{"compound": "Au4PtMg", "space_group": "Amm2", "method": "DFT-r2SCAN", "energy of formation [eV/atom]": -0.30}
{"compound": "wolframite-type scandium tantalate", "method": "DFT-r2SCAN", "net moment [μB/atom]": 0.00}
{"compound": "NaBeN", "space_group": "P42/mmc", "method": "DFT-HSE06", "calculated least direct gap [eV]": 2.02}
{"compound": "U3TiSb5", "space_group": "P63/mcm", "method": "DFT-PBE", "volume [Å³/atom]": 24.7}